| compound | system | functional | remark | lower limit of log10 of the uptake rate on Ru(0001) over that on SiOCH (150 °C) | upper limit of log10 of the uptake rate on Ru(0001) over that on SiOCH (150 °C) |
|---|---|---|---|---|---|
| bare Ru(0001) vs. methylated a-SiO₂ as a SiOCH model (2.8 nm⁻² Si-CH₃, 1.4 nm⁻² OH) | initial uptake of bis(ethylcyclopentadienyl)ruthenium with no inhibitor, P_prec = 10 Pa | transition-state theory on optB88-vdW//r2SCAN+rVV10 (no better than guessing on published processes) | r2SCAN+rVV10 missed its lab check on sticking probabilities; first steps on ideal surfaces, not a film's selectivity; one patch of a glass that a learned potential made; the limits are for a further step that takes 1 s or no time; the slab may have a lower form; this approach missed its lab check on selectivity; uptake on Ru(0001) may be too high; uptake on SiOCH may be too high | 14.4 | 18.1 |